Computed values

DFT (r2SCAN) predicts that wurtzite Zn0.67Mg0.33O doped with 16.7% Be on the cation sites (stress-free, one quasi-random Zn24Mg16Be8O48 cell, uniform polarization reversal through the layered hexagonal structure) (remark: the same calculation in r2SCAN+rVV10 missed its lab check; real films switch at far lower fields) has a forward-switching intrinsic Ec, from the steepest gradient of the energy–polarization path of 16.7 MV/cm and an intrinsic coercive field from max. dE/dP along the path, backward switching of 16.8 MV/cm. r2SCAN+rVV10 gives Sr-substituted polar orthorhombic HfO2 with Sr on 3.12% of cation sites and 1.56% of the O sites vacant to compensate it ((001) film at -1% biaxial strain, one quasi-random Hf31SrO63 cell, uniform polarization reversal with the polar and spacer layers swapping roles) (remark: this method missed its lab check; real films switch at far lower fields) a forward-switching intrinsic Ec, from the steepest gradient of the energy–polarization path of 16.1 MV/cm and an intrinsic coercive field from max. dE/dP along the path, backward switching of 14.7 MV/cm. DFT (LDA) predicts that polar orthorhombic (Pca21) HfO2 with Pb on 9.38% of the cation sites and compensating vacancies on 4.69% of the O sites (stress-free, one quasi-random Hf29Pb3O61 cell, uniform polarization reversal with oxygen crossing the cation planes, through Pbcm) (remark: the same calculation in r2SCAN+rVV10 missed its lab check; real films switch at far lower fields) has a forward-switching intrinsic Ec, from the steepest gradient of the energy–polarization path of 16.6 MV/cm and an intrinsic coercive field from max. dE/dP along the path, backward switching of 18.8 MV/cm. DFT-PBEsol gives ZrO2 (polar orthorhombic, No. 29) doped with In and Nb on 6.25% and 6.25% of the cation sites respectively (stress-free, one quasi-random Zr28In2Nb2O64 cell, uniform polarization reversal through the tetragonal structure) (remark: the same calculation in r2SCAN+rVV10 missed its lab check; real films switch at far lower fields) a forward-switching intrinsic Ec, from the steepest gradient of the energy–polarization path of 9.6 MV/cm and an intrinsic coercive field from max. dE/dP along the path, backward switching of 10.2 MV/cm. DFT (r2SCAN) predicts that wurtzite Al0.67Sc0.33N with Ge on 12.5% of the cation sites and compensating vacancies on 4.17% of the cation sites (stress-free, one quasi-random Al24Sc16Ge6N48 cell, uniform polarization reversal through the layered hexagonal structure) (remark: the same calculation in r2SCAN+rVV10 missed its lab check; real films switch at far lower fields) has a forward-switching intrinsic Ec, from the steepest gradient of the energy–polarization path of 16.6 MV/cm and an intrinsic coercive field from max. dE/dP along the path, backward switching of 16.2 MV/cm. r2SCAN+rVV10 predicts that Gd-substituted polar orthorhombic ZrO2 with Gd on 6.25% of cation sites and 1.56% of the O sites vacant to compensate it ((001) film at -1% biaxial strain, one quasi-random Zr30Gd2O63 cell, uniform polarization reversal with oxygen crossing the cation planes, through Pbcm) (remark: this method missed its lab check; real films switch at far lower fields) has a forward-switching intrinsic Ec, from the steepest gradient of the energy–polarization path of 16.2 MV/cm and an intrinsic coercive field from max. dE/dP along the path, backward switching of 14.8 MV/cm. DFT (r2SCAN) predicts that Lu-substituted polar orthorhombic Hf0.5Zr0.5O2 with Lu on 6.25% of cation sites and 1.56% of the O sites vacant to compensate it (stress-free, one quasi-random Hf15Zr15Lu2O63 cell, uniform polarization reversal with the polar and spacer layers swapping roles) (remark: the same calculation in r2SCAN+rVV10 missed its lab check; real films switch at far lower fields) has a forward-switching intrinsic Ec, from the steepest gradient of the energy–polarization path of 10.7 MV/cm and an intrinsic coercive field from max. dE/dP along the path, backward switching of 10.1 MV/cm. DFT (r2SCAN) predicts that Ni-substituted polar orthorhombic Hf0.5Zr0.5O2 with Ni on 9.38% of cation sites and 4.69% of the O sites vacant to compensate it (stress-free, one quasi-random Zr15Hf14Ni3O61 cell, uniform polarization reversal with oxygen crossing the cation planes, through Pbcm) (remark: the same calculation in r2SCAN+rVV10 missed its lab check; real films switch at far lower fields) has a forward-switching intrinsic Ec, from the steepest gradient of the energy–polarization path of 23.3 MV/cm and an intrinsic coercive field from max. dE/dP along the path, backward switching of 12.1 MV/cm. DFT (r2SCAN) gives wurtzite GaN doped with 8.33% La on the cation sites ((0001) film at +2% biaxial strain, one quasi-random Ga44La4N48 cell, uniform polarization reversal through the layered hexagonal structure) (remark: the same calculation in r2SCAN+rVV10 missed its lab check; real films switch at far lower fields) a forward-switching intrinsic Ec, from the steepest gradient of the energy–polarization path of 35.7 MV/cm and an intrinsic coercive field from max. dE/dP along the path, backward switching of 35.6 MV/cm. DFT (r2SCAN) predicts that HfO2 (polar orthorhombic, No. 29) doped with Lu and Nb on 3.12% and 3.12% of the cation sites respectively (stress-free, one quasi-random Hf30LuNbO64 cell, uniform polarization reversal with the polar and spacer layers swapping roles) (remark: the same calculation in r2SCAN+rVV10 missed its lab check; another path to the same state is lower; real films switch at far lower fields) has a forward-switching intrinsic Ec, from the steepest gradient of the energy–polarization path of 18.3 MV/cm and an intrinsic coercive field from max. dE/dP along the path, backward switching of 17.1 MV/cm. DFT (LDA) gives ZrO2 (polar orthorhombic, No. 29) doped with Sc and Ta on 3.12% and 3.12% of the cation sites respectively (stress-free, one quasi-random Zr30ScTaO64 cell, uniform polarization reversal through the tetragonal structure) (remark: the same calculation in r2SCAN+rVV10 missed its lab check; real films switch at far lower fields) a forward-switching intrinsic Ec, from the steepest gradient of the energy–polarization path of 11.1 MV/cm and an intrinsic coercive field from max. dE/dP along the path, backward switching of 11.3 MV/cm. r2SCAN+rVV10 predicts that Mg/Ta co-substituted wurtzite AlN with cation-site fractions of 16.7% Mg and 8.33% Ta ((0001) film at -3% biaxial strain, one quasi-random Al36Mg8Ta4N48 cell, uniform polarization reversal through the layered hexagonal structure) (remark: this method missed its lab check; real films switch at far lower fields) has a forward-switching intrinsic Ec, from the steepest gradient of the energy–polarization path of 44.3 MV/cm and an intrinsic coercive field from max. dE/dP along the path, backward switching of 42.7 MV/cm. DFT (LDA) predicts that polar orthorhombic (Pca21) HfO2 with Zr on 75% of the cation sites (stress-free, one quasi-random Zr24Hf8O64 cell, uniform polarization reversal with oxygen crossing the cation planes, through Pbcm) (remark: the same calculation in r2SCAN+rVV10 missed its lab check; real films switch at far lower fields) has a forward-switching intrinsic Ec, from the steepest gradient of the energy–polarization path of 15.2 MV/cm and an intrinsic coercive field from max. dE/dP along the path, backward switching of 15.2 MV/cm. DFT (r2SCAN) gives polar orthorhombic (Pca21) HfO2 with uncompensated vacancies on 1.56% of the O sites ((001) film at -2% biaxial strain, Hf32O63 cell, uniform polarization reversal with the polar and spacer layers swapping roles) (remark: the same calculation in r2SCAN+rVV10 missed its lab check; real films switch at far lower fields) a forward-switching intrinsic Ec, from the steepest gradient of the energy–polarization path of 20.2 MV/cm and an intrinsic coercive field from max. dE/dP along the path, backward switching of 18.3 MV/cm. r2SCAN+rVV10 gives ZrO2 (polar orthorhombic, No. 29) doped with In and Ta on 6.25% and 6.25% of the cation sites respectively (stress-free, one quasi-random Zr28In2Ta2O64 cell, uniform polarization reversal with the polar and spacer layers swapping roles) (remark: this method missed its lab check; another path to the same state is lower; real films switch at far lower fields) a forward-switching intrinsic Ec, from the steepest gradient of the energy–polarization path of 13.6 MV/cm and an intrinsic coercive field from max. dE/dP along the path, backward switching of 13.4 MV/cm. r2SCAN+rVV10 predicts that Hf0.5Zr0.5O2 (polar orthorhombic, No. 29) doped with Ga and Ta on 6.25% and 6.25% of the cation sites respectively (stress-free, one quasi-random Hf14Zr14Ga2Ta2O64 cell, uniform polarization reversal with oxygen crossing the cation planes, through Pbcm) (remark: this method missed its lab check; real films switch at far lower fields) has a forward-switching intrinsic Ec, from the steepest gradient of the energy–polarization path of 14.2 MV/cm and an intrinsic coercive field from max. dE/dP along the path, backward switching of 13.4 MV/cm. DFT (LDA) gives polar orthorhombic (Pca21) HfO2 with Al on 6.25% of the cation sites and compensating vacancies on 1.56% of the O sites ((111) film at -2% biaxial strain, one quasi-random Hf30Al2O63 cell, uniform polarization reversal through the tetragonal structure) (remark: the same calculation in r2SCAN+rVV10 missed its lab check; the polar phase is strongly distorted; the tetragonal structure is distorted; real films switch at far lower fields) a forward-switching intrinsic Ec, from the steepest gradient of the energy–polarization path of 19.2 MV/cm and an intrinsic coercive field from max. dE/dP along the path, backward switching of 8.3 MV/cm. r2SCAN+rVV10 predicts that Zn/O co-substituted wurtzite AlN (2.08% of cation sites Zn, 2.08% of anion sites O) (stress-free, one quasi-random Al47ZnN47O cell, uniform polarization reversal through the layered hexagonal structure) (remark: this method missed its lab check; real films switch at far lower fields) has a forward-switching intrinsic Ec, from the steepest gradient of the energy–polarization path of 31.7 MV/cm and an intrinsic coercive field from max. dE/dP along the path, backward switching of 31.6 MV/cm. DFT (LDA) predicts that wurtzite AlN with Sc on 25% of the cation sites (stress-free, one quasi-random Al36Sc12N48 cell, uniform polarization reversal through the layered hexagonal structure) (remark: the same calculation in r2SCAN+rVV10 missed its lab check; real films switch at far lower fields) has a forward-switching intrinsic Ec, from the steepest gradient of the energy–polarization path of 13.1 MV/cm and an intrinsic coercive field from max. dE/dP along the path, backward switching of 12.6 MV/cm. DFT (r2SCAN) gives ZrO2 (polar orthorhombic, No. 29) doped with Lu and Nb on 3.12% and 3.12% of the cation sites respectively (stress-free, one quasi-random Zr30LuNbO64 cell, uniform polarization reversal with oxygen crossing the cation planes, through Pbcm) (remark: the same calculation in r2SCAN+rVV10 missed its lab check; real films switch at far lower fields) a forward-switching intrinsic Ec, from the steepest gradient of the energy–polarization path of 14.7 MV/cm and an intrinsic coercive field from max. dE/dP along the path, backward switching of 14.8 MV/cm. r2SCAN+rVV10 predicts that wurtzite GaN with Si on 12.5% of the cation sites and compensating vacancies on 4.17% of the cation sites (stress-free, one quasi-random Ga40Si6N48 cell, uniform polarization reversal through the layered hexagonal structure) (remark: this method missed its lab check; real films switch at far lower fields) has a forward-switching intrinsic Ec, from the steepest gradient of the energy–polarization path of 39.7 MV/cm and an intrinsic coercive field from max. dE/dP along the path, backward switching of 38.6 MV/cm. DFT (LDA) predicts that wurtzite ZnO doped with 66.7% Mg on the cation sites ((0001) film at 0% biaxial strain, one quasi-random Mg32Zn16O48 cell, uniform polarization reversal through the layered hexagonal structure) (remark: the same calculation in r2SCAN+rVV10 missed its lab check; real films switch at far lower fields) has a forward-switching intrinsic Ec, from the steepest gradient of the energy–polarization path of 19.3 MV/cm and an intrinsic coercive field from max. dE/dP along the path, backward switching of 19.5 MV/cm. DFT (r2SCAN) gives HfO2 (polar orthorhombic, No. 29) doped with Gd and Nb on 6.25% and 6.25% of the cation sites respectively (stress-free, one quasi-random Hf28Gd2Nb2O64 cell, uniform polarization reversal through the tetragonal structure) (remark: the same calculation in r2SCAN+rVV10 missed its lab check; probably an upper bound; real films switch at far lower fields) a forward-switching intrinsic Ec, from the steepest gradient of the energy–polarization path of 13.2 MV/cm and an intrinsic coercive field from max. dE/dP along the path, backward switching of 14.6 MV/cm. DFT-PBEsol predicts that wurtzite GaN doped with 8.33% Gd on the cation sites ((0001) film at -2% biaxial strain, one quasi-random Ga44Gd4N48 cell, uniform polarization reversal through the layered hexagonal structure) (remark: the same calculation in r2SCAN+rVV10 missed its lab check; real films switch at far lower fields) has a forward-switching intrinsic Ec, from the steepest gradient of the energy–polarization path of 48.4 MV/cm and an intrinsic coercive field from max. dE/dP along the path, backward switching of 49.2 MV/cm.